{"compound": "zircon-type HfSiO4", "system": "hydrogen-yttrium pair (H_i–Y_Hf), most stable configuration of each charge state", "method": "DD-r2SCAN", "remark": "the pair may not be bound; not checked against measurements", "relaxation volume for q = -2, EF at the VBM [Å³]": 12.0, "relaxation volume of the defect with charge -2, electron chemical potential at the CBM [Å³]": 4.2, "linear strain dependence of the formation energy under in-plane biaxial tension on (001), defect charge -2, Fermi level pinned at the valence band edge [meV/%]": -174, "rate of change of the formation energy with uniaxial-stress tensile strain along [100], q = -2, Fermi energy at the valence band edge, lowest value over orientations [meV/%]": -112, "maximum strain derivative of the defect formation energy over orientations, uniaxial tension along [100], charge state -2, Fermi level at the VBM [meV/%]": -53}
{"compound": "gas-phase ligand exchange WH2Cp2 + AlI3 → WHCp2I + AlHI2", "method": "PBE0-D3(BJ)//ωB97X-D3(BJ)", "remark": "not checked against measurements", "enthalpy change of the reaction at 298 K [kJ mol⁻¹]": 52.8}
{"compound": "ZnO", "system": "sulfur-nitrogen pair (S_O–N_O), charge -1, C1 symmetry, local vibrational mode: the 4th highest of 4, mostly of atoms other than the defect's N, in a phonon gap", "method": "DFT (r2SCAN)", "remark": "its lab check passed, but had no case like this", "harmonic wavenumber ν̃ [cm-1]": 283}
{"compound": "zinc-blende-type Zn0.67Mg0.33O alloyed with Sc, with cation-site fractions of 12.5% Sc and 6.25% compensating vacancies", "system": "relaxed lattice parameters and positions (zero stress), one Zn23Mg16Sc6O48 SQS, no configurational averaging", "method": "DFT (PBEsol)", "remark": "not checked against measurements", "lattice parameter a [Å]": 4.573}
{"compound": "fluorinated (-111)-oriented slab of monoclinic ZrO2 with 18.0 × 10¹⁴ fluorine atoms per cm²", "system": "reaction Zr(Me2amd)3* + F* → Zr vacancy + ZrF(Me2amd)3(g) (Me2amd = N,N'-dimethylacetamidinate) at a top Zr atom (originally bonded to 6 F; already out on the surface, 6.4 Å from its lattice site), 1.33 nm² supercell with the surface rebuilt", "method": "ωB97M-V//r2SCAN+rVV10", "remark": "not checked against measurements; the surface has many rebuilt forms, and lower ones may exist; the surface is metastable, as it has a lower form", "energy to desorb the etch product [eV]": 4.24}
{"compound": "Cl substituting for Si at the coincidence interface of B20 CoSi(001) with TiN(001)", "system": "on the highest-compression Si site, 1 solute per 0.77 nm², 4:9 surface-cell ratio, 0° in-plane rotation, TiN under -2.4% and -2.4% strain", "method": "DFT (r2SCAN)", "remark": "not checked against measurements; an idealized interface, with no sites tried inside the TiN; r2SCAN probably overstates its magnetism; the host has moments that may be an artifact; the interface was relaxed in a higher electronic state", "E_seg relative to a substitutional site in bulk CoSi (negative if bound) [eV]": -0.24}
{"compound": "W", "space_group": "Im-3m", "system": "ordered alloy with Nb on 1 of 16 W sites, neutral W15Nb cell of symmetry Pm-3m, in tension along [100], other stresses relaxed", "method": "DFT (PBEsol)", "tensile stress (true) at 15% extension [GPa]": 30.2, "tensile stress (true) at 17.5% extension [GPa]": 30.0, "tensile stress (true) at 20% extension [GPa]": 26.9}
{"compound": "monoclinic HfO2", "system": "rhodium-for-hafnium substitution (Rh_Hf), charge +1, spin 1, about C1 symmetry, nucleus: O with 1 Rh at 2.14 Å and 3 Hf at 2.17 to 2.37 Å, 2.14 Å from the atom with the most spin", "method": "DD-PBE0 on HSE06 geometries", "¹⁷O A_iso [MHz]": -2.83, "axial component of the ¹⁷O hyperfine tensor, (A∥ − A_iso)/2 [MHz]": -3.54, "electric quadrupole interaction constant eQV_zz/h of O-17 [MHz]": -4.54, "∫(ρ↑ − ρ↓) dV over the atom's Voronoi cell [electrons]": 0.032}
{"compound": "sinoite (Si2N2O)", "system": "aluminum-aluminum pair (Al_Si–Al_Si), charge +1, spin 3/2, about C1 symmetry, nucleus: O with 2 Si at 1.61 to 1.65 Å, 4.16 Å from the atom with the most spin", "method": "r2SCAN on HSE06 geometries", "remark": "in a test radical the isotropic part was over 25% off the all-electron value", "¹⁷O A_iso [MHz]": -3.79, "axial component of the ¹⁷O hyperfine tensor, (A∥ − A_iso)/2 [MHz]": -2.13}
{"compound": "amorphous In-Zn mixed oxide with a molar In-to-Zn ratio of 1:3", "system": "Zn atom (neighbours O at 1.94, 1.97 and 2.20 Å; H at 1.61 Å; nearest metal Zn at 2.76 Å; 1.61 Å from the defect) at interstitial H (charge -1; as H on metal; nearest metals Zn at 1.6 Å, In at 1.9 Å, Zn at 2.7 Å, Zn at 3.0 Å and Zn at 3.1 Å)", "method": "HSE06 ΔSCF on r2SCAN geometries", "remark": "not checked against measurements; a learned potential made the glass; usually not the lowest form at this charge; without the cell's charged background, about 0.2 eV higher per unit of positive charge", "Zn 2p core-level binding energy shift relative to the Zn average in the defect-free film [eV]": 0.32}
{"compound": "PtSSe-on-GaS heterobilayer in the AbbA BcA stacking, PtSSe planes Se-Pt-S bottom to top", "system": "bottom-up stacking notation, uppercase anions, strained into a commensurate 1×1 cell", "method": "HSE06-D3(BJ) on r2SCAN+rVV10 geometries", "remark": "not checked against measurements", "electrostatic potential difference (vacuum above minus vacuum below) [mV]": -881.9}
{"compound": "substitutional tin (Sn_Ga) with additional hydrogen near the a-HfO2/a-InGa3Zn2O8 heterointerface", "system": "1.2 Å from interface 1 on the amorphous InGa3Zn2O8 side", "method": "DFT (r2SCAN)", "remark": "one site in one model; one charge is only metastable; includes a wider rearrangement of the stack; the same calculation in HSE06 missed its lab check", "(+2/+1) charge transition level above the VBM of amorphous InGa3Zn2O8 [eV]": 4.34}
{"compound": "aqueous conversion of [Hf(C6H8N3O2)(OH)3(H2O)] (capped octahedral, singlet, ligand bound by 1 amine N, 1 carboxyl O and 1 ring N, protonated at ring N) to [Hf(C6H8N3O2)(OH)3] (octahedral, singlet, ligand bound by 1 amine N, 1 carboxyl O and 1 ring N, protonated at ring N)", "system": "balanced by liquid water; ligand, in any protonation state: L-histidinate", "method": "LC-ωPBE-D3(BJ)/SMD//B3LYP-D4 with no outer waters", "remark": "not checked against measurements", "standard Gibbs energy difference (products − reactants) at 25 °C [kJ mol⁻¹]": -25.3}
{"compound": "Q³ α-cristobalite SiO2(101) surface (4.9 SiOH nm⁻²)", "system": "band of the Si-O stretch of OH bonded to Hf and Si (one mode per cell) at the reacting site after the step Hf-O-H* + ZnEt2 → Hf-O-ZnEt* + C2H6 (earlier: HfCl4 binds at O-H and loses Cl as HCl, then H2O replaces the grafted group's Cl with OH, releasing HCl (three times)), slab model with a cell area of 1.6 nm²", "method": "rev-vdW-DF2", "remark": "such values missed their lab check in r2SCAN+rVV10; the product may have lower forms", "band position (harmonic approximation) [cm-1]": 820}
{"compound": "hydrogenated amorphous silicon, with 10% H (modelled as H12Si108)", "system": "one Kr atom, at one cell's bottleneck, in a ring of 8 Si atoms, centred 2.17 Å from the nearest atom of the undisturbed glass, closest contact Kr to Si 2.82 Å", "method": "PBE0-D3(BJ) on r2SCAN+rVV10 geometries", "remark": "not checked against measurements; a learned potential made the glass; bonds of the glass change; a lower path may be missing", "energy barrier for permeation from the gas phase to the highest saddle point on the most favourable path through the glass [eV]": 5.30, "activation energy for diffusion, from the most stable site to the top of the easiest path through the glass [eV]": 5.49}
{"compound": "a shorted capacitor of polar (Pca21) Hf0.5Zr0.5O2 (001) between Ta-ended TaN(111) electrodes", "system": "8 cation planes thick, ordered alloy, rock-salt TaN strained to fit the film, abrupt single-domain model, polarization counted from cubic fluorite, with 1/2 O removed and 1/2 N added for each outermost cation at its top interface, polarized toward the top interface", "method": "TASK on r2SCAN+rVV10 geometries", "remark": "not checked against measurements; an electrode reconstructed; a band edge is near the Fermi level in r2SCAN+rVV10, so carriers may spill into the film", "out-of-plane electric field E_film (negative if opposed to the polarization P) [MV/cm]": -6.0}
{"compound": "InGaZnO4", "space_group": "P2/m", "system": "Al on Zn's site next to a vacancy of Ga, with its cations ordered, net spin 1 μB at charge +1 and 0 μB at charge 0", "method": "DD-r2SCAN", "remark": "one charge is never the lowest (negative U); such values missed their lab check", "energy released on relaxing charge state +1 from the equilibrium geometry of charge state 0 to its own [eV]": 1.50, "electron–phonon coupling strength (Huang–Rhys factor) in charge state +1, from the geometry of charge state 0": 45, "ħΩ (charge +1, +1/0 configuration coordinate) [meV]": 30, "energy released on relaxing charge state 0 from the equilibrium geometry of charge state +1 to its own [eV]": 1.61, "electron–phonon coupling strength (Huang–Rhys factor) in charge state 0, from the geometry of charge state +1": 48, "ħΩ (charge 0, +1/0 configuration coordinate) [meV]": 30}
{"compound": "O interstitial near the HfSiO4–Si(001) interface", "system": "0.7 Å into the Si from interface 2, the lower (001) face of Si against HfSiO4, bonded to 2 Si at charge 0", "method": "TASK", "remark": "one site in one model; shallow levels aren't counted", "equilibrium charge state for any Fermi level position in the Si gap [e]": 0.00}
{"compound": "Si", "system": "zinc-platinum pair (Zn_Si–Pt_Si), most stable configuration of each charge state", "method": "DD-r2SCAN", "relaxation volume for q = -1, EF at the VBM [Å³]": 0.0, "relaxation volume of the defect with charge -1, electron chemical potential at the CBM [Å³]": 2.7, "biaxial strain coefficient of the defect formation energy ((001) plane, tensile positive), lowest value over all orientations, charge state -1, Fermi energy at the valence-band edge [meV/%]": -36, "maximum dE_f/dε over defect orientations for biaxial tensile strain in the (001) plane, q = -1, EF at the VBM [meV/%]": 18, "rate of change of the formation energy with uniaxial-stress tensile strain along [110], q = -1, Fermi energy at the valence band edge, lowest value over orientations [meV/%]": -74, "maximum strain derivative of the defect formation energy over orientations, uniaxial tension along [110], charge state -1, Fermi level at the VBM [meV/%]": 40}
{"compound": "the aqueous cleavage of the Si-O bond of SiH2(GeH3)-OH (a cluster model of SiGe) by HF2⁻", "system": "3 further explicit waters, etchant at 1 mol/L, associative path", "method": "DLPNO-CCSD(T)/CBS//B3LYP-D4 plus ωB97M-V/SMD solvation", "remark": "this method missed its lab check; the change with temperature is unreliable; rough, as its top isn't a saddle", "log10 of the pseudo-first-order Eyring rate constant per bond in s⁻¹ at 80 °C and 1 mol/L etchant": 3.0}
{"compound": "amorphous Ga-Zn mixed oxide with a molar Ga-to-Zn ratio of 1:2", "system": "O atom (bonded to 1 Ga and 3 Zn; 3.42 Å from the defect) at interstitial H (charge +1; as a hydroxyl; nearest metals Zn at 2.3 Å, Zn at 2.5 Å, Ga at 2.6 Å, Zn at 2.8 Å and Zn at 2.9 Å)", "method": "HSE06 on r2SCAN geometries", "remark": "such values missed their lab check; a learned potential made the glass", "C_Q(¹⁷O) [MHz]": -2.97}
{"compound": "cubic diamond (C)", "system": "manganese substitutional, charge 0, spin 1/2, about D2d symmetry, nucleus: C with 3 C at 1.51 Å and 1 Mn at 1.76 Å, 1.76 Å from the atom with the most spin, mean of 4 alike", "method": "PBEsol on HSE06 geometries", "¹³C isotropic hyperfine parameter a_iso [MHz]": -15.5, "dipolar part of the ¹³C hyperfine interaction, (A∥ − A_iso)/2 [MHz]": -0.33, "∫(ρ↑ − ρ↓) dV over the atom's Voronoi cell [electrons]": -0.012}
{"compound": "rupture of the Sn–O linkage of Sn(OH)3-OSn(OH)3 (a molecular model of SnO2) in water on attack by HO2⁻ (whose O–O linkage stays intact)", "system": "3 additional explicit water molecules, 1 M etchant, pathway in which the metal first binds the incoming group", "method": "ωB97M-V/SMD//B3LYP-D4", "remark": "this method missed its lab check; the change with temperature is unreliable; rough, as its top isn't a saddle; the metal has fewer neighbors than in many solids, so may react far more easily than its film; the metal may hold too few waters; ωB97M-V's barriers on metals are below measured ones; forms with a further bridge, which can be much lower, were left out", "effective activation Gibbs energy at 80 °C (maximum rise above the lowest preceding minimum, reactants included) [kJ mol⁻¹]": 45.2, "log10 of the pseudo-first-order Eyring rate constant per bond in s⁻¹ at 80 °C and 1 mol/L etchant": 6.2}
{"compound": "4H-SiC", "space_group": "P63mc, no. 186", "system": "beryllium-for-carbon substitution (Be_C), 4H polytype, charge +1, spin 3/2, on the quasi-cubic site of C, about C3v symmetry, nucleus: Be with 4 Si at 2.10 to 2.11 Å, part of the defect and with the most spin", "method": "hybrid DFT (HSE06)", "remark": "this charge is never the stable one", "isotropic part of the beryllium-9 hyperfine coupling tensor [MHz]": -6.51, "axial component b of the beryllium-9 hyperfine tensor (A∥ = A_iso + 2b) [MHz]": -0.09, "e²qQ/h (⁹Be) [MHz]": 0.03, "∫(ρ↑ − ρ↓) dV over the atom's Voronoi cell [electrons]": 0.983, "s-projected spin magnetization within the atom's PAW sphere [electrons]": 0.020, "Np↑ − Np↓ in the atom's PAW sphere [electrons]": 0.490}
{"compound": "gas-phase dissociative ionization e⁻ + TeMe(NEt2) → Te(NEt2)⁺ + CH3 + 2 e⁻", "method": "PBE0-D3(BJ)//ωB97X-D3(BJ)", "remark": "not checked against measurements; a ground state's spin is unsure", "thermochemical threshold Eth(0 K) [eV]": 9.27}
{"compound": "the reaction N2H4* → NH2NH* + H* on Mo(110) precovered with 2.3 acac per nm²", "system": "1.75 nm² cell, acac: acetylacetonate", "method": "optB88-vdW//rev-vdW-DF2", "remark": "the same calculation in rev-vdW-DF2 missed its lab check on clean surfaces' barriers; the layer has a lower arrangement that the search missed", "Ea from the adsorbed reactant [eV]": 1.02, "reverse activation barrier from the separately adsorbed products [eV]": 1.51}
{"compound": "rutile GeO2", "space_group": "P42/mnm", "system": "Pt on Ge's site, charge +1, spin 1/2, about D2h symmetry, nucleus: O with 1 Pt at 1.91 Å and 2 Ge at 1.92 Å, 1.91 Å from the atom with the most spin, mean of 2 alike", "method": "PBEsol on HSE06 geometries", "remark": "the sign means little, as η is near 1", "electric quadrupole interaction constant eQV_zz/h of O-17 [MHz]": 6.83}
{"compound": "Al(CH3)Cl* on Al-terminated NiAl(100)", "method": "rev-vdW-DF2", "work-function difference between the surface with and without the adsorbate, one adsorbate per 1.0 nm² [eV]": 0.14, "highest unscaled harmonic adsorbate frequency ω_max [cm-1]": 3015}
{"compound": "Rh(CH2CHCH2)(CO)2* → Rh(CH2CHCH2)(CO)* + CO* on Rh(211) with 7.5 CO/nm² preadsorbed", "system": "periodic surface cell of 1.07 square nanometres", "method": "optB88-vdW//rev-vdW-DF2", "remark": "the same calculation in rev-vdW-DF2 missed its lab check on clean surfaces' barriers; the layer rearranges into a higher form than its reference, and a lower one may exist", "Ea from the adsorbed reactant [eV]": 0.60}
{"compound": "Ta(NH2)2F3 + NH3 → Ta(NH2)3F2 + HF (gas-phase protonolysis)", "method": "ωB97X-D3(BJ)", "Ta-N distance (new bond, first product) [Å]": 1.99, "MBO of the newly formed Ta–N bond in product 1": 1.14, "Hirshfeld atomic charge of tantalum in product 1 [e]": 0.82, "H-F distance (new bond, second product) [Å]": 0.93, "H-F Mayer BO (bond formed, product 2)": 0.97}
{"compound": "sphalerite (ZnS)", "system": "lead-for-zinc substitution (Pb_Zn), N↑ − N↓ equivalent to 1 μB at q = +1 and 0 μB at q = 0", "method": "hybrid DFT (HSE06)", "total mass-weighted distortion ΔQ (+1/0) [amu^½ Å]": 1.78, "ΔR_max between charge states +1 and 0 [Å]": 0.12}
{"compound": "bare α-Al2O3(1-102)", "system": "etch step *AlF2 + HF(g) → *AlF2-F + H (on 1 O), where F is shared with Al (HF splitting its H-F bond; once the site has reacted with 2 HF), 1.22 nm² cell", "method": "r2SCAN+rVV10", "remark": "the saddle covers only a later part of the step", "Al-F distance at the transition state (a bond that the reaction forms) [Å]": 2.77, "scissile F–H bond length in the transition structure [Å]": 1.69}